First-principles data

We ran r2SCAN+rVV10 on ZnSi2O5 (space group P2/c) and found that its net spin moment is 0.00 μB/atom.